Simulation summary

According to HSE06 on r2SCAN geometries, C-doped BP (F-43m, 6.25% of B sites substituted, 2.7×10²¹ cm⁻³) (periodic array of neutral dopants, at the undoped r2SCAN lattice, no spin-orbit coupling) (remark: not checked against measurements) has a Fermi level above the conduction band edge (undoped host with as many electrons in jellium) of 0.486 eV.
According to TASK on r2SCAN geometries, BP (F-43m) with Se on 1.56% of the P sites (6.7×10²⁰ cm⁻³) (periodic array of neutral dopants, at the undoped r2SCAN lattice, no spin-orbit coupling) (remark: not checked against measurements) has a Fermi level above the conduction band edge of 0.194 eV.
According to LAK on r2SCAN geometries, germanium-doped BAs (F-43m) with a dopant concentration of 5.7×10²⁰ atoms/cm³ (1.56% of the boron replaced) (periodic array of neutral dopants, at the undoped r2SCAN lattice, no spin-orbit coupling) (remark: not checked against measurements) has a Fermi level above the conduction band edge of 0.155 eV.
According to LAK on r2SCAN geometries, Zn$_{2}$SnO$_{4}$ (P$_{4122}$) with W at 3.1×10²¹ cm⁻³ on 12.5% of Zn sites (periodic array of neutral dopants, site beside 6 O, at the undoped r2SCAN lattice, site symmetry 2, no spin-orbit coupling) (remark: not checked against measurements) has a Fermi level above the conduction band edge (undoped host with as many electrons in rigid bands) of 1.902 eV and a density of states at the Fermi level (undoped host with as many electrons in rigid bands) of 3.5e+21 per eV per cm³.
At the r²SCAN level, iodine-doped ZnTe (F-43m) with a dopant concentration of 5.6×10²⁰ atoms/cm³ (3.12% of the tellurium replaced) (periodic array of neutral dopants, at the undoped r2SCAN+rVV10 lattice, no spin-orbit coupling) (remark: not checked against measurements; the sampled k-points may miss some valleys) shows a Fermi level above the conduction band edge of 0.583 eV.
At the r²SCAN level, Zn$_{2}$SnO$_{4}$ (P$_{4122}$) with W at 1.5×10²¹ cm⁻³ on 6.25% of Zn sites (periodic array of neutral dopants, site beside 6 O, at the undoped r2SCAN lattice, site symmetry 2, no spin-orbit coupling) (remark: not checked against measurements) shows a Fermi level above the conduction band edge (undoped host with as many electrons in rigid bands) of 1.380 eV and a density of states at the Fermi level (undoped host with as many electrons in rigid bands) of 2.2e+21 per eV per cm³.
At the TASK on r2SCAN geometries level, Mo-doped MgZnO$_{2}$ (Pmc2₁) with 3.12% of the Mg sites replaced by Mo (6.6×10²⁰ cm⁻³) (ordered alloy, periodic array of neutral dopants, at the undoped r2SCAN lattice, site symmetry 1, no spin-orbit coupling) (remark: not checked against measurements; another form is close in energy, and other methods may prefer it; dopant states pin the Fermi level, so the carrier count is an estimate) shows a Fermi level above the conduction band edge of 0.454 eV.
According to r²SCAN, selenium-doped GaSb (F-43m) with a dopant concentration of 2.7×10²⁰ atoms/cm³ (1.56% of the antimony replaced) (periodic array of neutral dopants, at the undoped r2SCAN+rVV10 lattice, no spin-orbit coupling) (remark: not checked against measurements) has a Fermi level above the conduction band edge (undoped host with as many electrons in rigid bands) of 0.424 eV and a density of states at the Fermi level (undoped host with as many electrons in rigid bands) of 1.9e+21 per eV per cm³.
At the r²SCAN level, GaAlAs2 (P-4m2) with Si on 3.12% of the Al sites (3.4×10²⁰ cm⁻³) (ordered alloy, periodic array of neutral dopants, at the undoped r2SCAN lattice, no spin-orbit coupling) (remark: not checked against measurements; the sampled k-points may miss some valleys) shows a Fermi level above the conduction band edge (undoped host with as many electrons in jellium) of 0.355 eV.
According to TASK on r2SCAN geometries, InGaZnO$_{4}$ (R3m) with [Ti_Zn] = 4.9×10²⁰ cm⁻³ (4% of all Zn sites) (crystal with Ga and Zn in separate layers, periodic array of neutral dopants, at the undoped r2SCAN lattice, no spin-orbit coupling) (remark: not checked against measurements) has a Fermi level above the conduction band edge (undoped host with as many electrons in rigid bands) of 1.051 eV and a density of states at the Fermi level (undoped host with as many electrons in rigid bands) of 1.7e+21 per eV per cm³.
At the LAK on r2SCAN geometries level, Si-doped MgZnO$_{2}$ (Pmc2₁) with 3.12% of the Zn sites replaced by Si (6.6×10²⁰ cm⁻³) (ordered alloy, periodic array of neutral dopants, at the undoped r2SCAN lattice, no spin-orbit coupling) (remark: not checked against measurements) shows a Fermi level above the conduction band edge (undoped host with as many electrons in jellium) of 1.087 eV.
At the r²SCAN level, wurtzite CdS (P63mc) with Ga on 6.25% of the Cd sites (1.2×10²¹ cm⁻³) (periodic array of neutral dopants, at the undoped r2SCAN+rVV10 lattice, no spin-orbit coupling) (remark: not checked against measurements; the Fermi level is uncertain) shows a Fermi level above the conduction band edge of 1.300 eV.
At the LAK on r2SCAN geometries level, anatase TiO$_{2}$ (I41/amd) with a 0.781% Cl fraction on the O sublattice (4.6×10²⁰ cm⁻³) (periodic array of neutral dopants, at the undoped r2SCAN lattice, site symmetry m, no spin-orbit coupling) (remark: not checked against measurements; another form is close in energy, and other methods may prefer it) shows a Fermi level above the conduction band edge (undoped host with as many electrons in rigid bands) of 0.206 eV and a density of states at the Fermi level (undoped host with as many electrons in rigid bands) of 3.7e+21 per eV per cm³.
At the LAK on r2SCAN+rVV10 geometries level, HfS$_{2}$:Br (space group P-3m1) with Br substituting 2.08% of S, [Br_S] = 6.2×10²⁰ cm⁻³ (bulk layered crystal, periodic array of neutral dopants, at the undoped r2SCAN+rVV10 lattice, no spin-orbit coupling) (remark: not checked against measurements) shows a Fermi level above the conduction band edge (undoped host with as many electrons in rigid bands) of 0.108 eV and a density of states at the Fermi level (undoped host with as many electrons in rigid bands) of 1e+22 per eV per cm³.
According to HSE06 on r2SCAN geometries, sulfur-doped BP (F-43m) with a dopant concentration of 6.7×10²⁰ atoms/cm³ (1.56% of the phosphorus replaced) (periodic array of neutral dopants, at the undoped r2SCAN lattice, no spin-orbit coupling) (remark: not checked against measurements) has a Fermi level above the conduction band edge (undoped host with as many electrons in rigid bands) of 0.200 eV and a density of states at the Fermi level (undoped host with as many electrons in rigid bands) of 5.2e+21 per eV per cm³.
According to HSE06 on r2SCAN geometries, MgZnO$_{2}$:Ce (space group Pmc2₁) with Ce substituting 12.5% of Mg, [Ce_Mg] = 2.6×10²¹ cm⁻³ (ordered alloy, periodic array of neutral dopants, at the undoped r2SCAN lattice, no spin-orbit coupling) (remark: not checked against measurements) has a Fermi level above the conduction band edge (undoped host with as many electrons in jellium) of 1.692 eV.
According to HSE06 on r2SCAN geometries, Ge-substituted ZnO (P63mc, Zn-site dopant fraction 2.78%, dopant concentration 1.2×10²¹ cm⁻³) (periodic array of neutral dopants, at the undoped r2SCAN lattice, site symmetry 3m, no spin-orbit coupling) (remark: not checked against measurements; another form is close in energy, and other methods may prefer it) has a Fermi level above the conduction band edge (undoped host with as many electrons in jellium) of 1.751 eV.
At the HSE06 on r2SCAN geometries level, InAlP2 (P-4m2) with Te on 3.12% of the P sites (6.8×10²⁰ cm⁻³) (ordered alloy, periodic array of neutral dopants, at the undoped r2SCAN lattice, no spin-orbit coupling) (remark: not checked against measurements; the sampled k-points may miss some valleys) shows a Fermi level above the conduction band edge (undoped host with as many electrons in jellium) of 0.309 eV.
At the r²SCAN level, the P-4m2 phase of GaAlAs$_{2}$ with selenium substituted for 3.12% of its arsenic atoms (6.8×10²⁰ dopants per cm³) (ordered alloy, periodic array of neutral dopants, at the undoped r2SCAN lattice, no spin-orbit coupling) (remark: not checked against measurements; the sampled k-points may miss some valleys) shows a Fermi level above the conduction band edge (undoped host with as many electrons in jellium) of 0.434 eV.
At the LAK on r2SCAN geometries level, α-Ga$_{2}$O$_{3}$ (R-3c) containing 1.3×10²¹ cm⁻³ substitutional Sn on Ga sites (3.12% site fraction) (periodic array of neutral dopants, at the undoped r2SCAN lattice, no spin-orbit coupling) (remark: not checked against measurements) shows a Fermi level above the conduction band edge (undoped host with as many electrons in rigid bands) of 1.258 eV and a density of states at the Fermi level (undoped host with as many electrons in rigid bands) of 2e+21 per eV per cm³.
At the r²SCAN level, ZnO (space group P63mc) with 1.39% Ti occupancy of the Zn sites (5.9×10²⁰ Ti atoms per cm³) (periodic array of neutral dopants, at the undoped r2SCAN lattice, no spin-orbit coupling) (remark: not checked against measurements) shows a Fermi level above the conduction band edge (undoped host with as many electrons in jellium) of 1.222 eV.
At the LAK on r2SCAN geometries level, the P-4m2 phase of Si$_{3}$Ge with bismuth substituted for 1.04% of its silicon atoms (3.8×10²⁰ dopants per cm³) (ordered alloy, periodic array of neutral dopants, site beside 2 Si and 2 Ge, at the undoped r2SCAN lattice, site symmetry mm2, no spin-orbit coupling) (remark: not checked against measurements; another form is close in energy, and other methods may prefer it) shows a Fermi level above the conduction band edge (undoped host with as many electrons in rigid bands) of 0.268 eV and a density of states at the Fermi level (undoped host with as many electrons in rigid bands) of 3.2e+21 per eV per cm³.
At the LAK on r2SCAN geometries level, hexagonal wurtzite-phase CdS, space group P6₃mc (No. 186), with I on 6.25% of the S sites (1.2×10^21 cm^-3) (periodic array of neutral dopants, at the undoped r2SCAN+rVV10 lattice, no spin-orbit coupling) (remark: not checked against measurements) shows a Fermi level above the conduction band edge (undoped host with as many electrons in jellium) of 1.286 eV.
At the TASK on r2SCAN geometries level, 2H-CdSe (P6₃mc) with I substituting for 1.39% of the Se, 2.4×10²⁰ cm⁻³ (periodic array of neutral dopants, at the undoped r2SCAN+rVV10 lattice, no spin-orbit coupling) (remark: not checked against measurements) shows a Fermi level above the conduction band edge (undoped host with as many electrons in jellium) of 0.687 eV.